Calculated properties

When Al6 Ni2 O11 (P1, no. 1) is calculated with r2SCAN+U, the maximum local magnetic moment is 1.68 Bohr magnetons, the saturation magnetic polarisation Js is 0.00 T and the energy by which FM order is favored over the best competing order is -3 meV per magnetic atom.
We ran r2SCAN+rVV10 on Au6 Sb1 (R-3, no. 148) (no spin) and found that its V/N is 18.2 Å³ per atom.
When Hf1 Ni2 S6 Zr1 (C2/m, no. 12) is calculated with r2SCAN+rVV10, the maximum local magnetic moment is 1.23 Bohr magnetons, the saturation magnetic polarisation Js is 0.00 T and the energy by which FM order is favored over the best competing order is -47 meV per magnetic atom.
When La2 Ni5 Sc3 (Pmm2, no. 25) is calculated with r2SCAN, the crystallographic density Dx is 6.41 g/cm^3, the E_compound − E_competing phases is 23 meV atom⁻¹, the energy of cohesion is 4.69 eV/atom and the electronic density of states at the Fermi level N(EF) is 0.78 per eV per atom.